First-principles data

Calculations on an orthorhombic Ag$_2$CuSb(100) slab (Pmn2$_1$) (9.2 Å thin film) with WC yield a density of states within about 0.2 eV of the Fermi level of 0.193 states/eV per atom.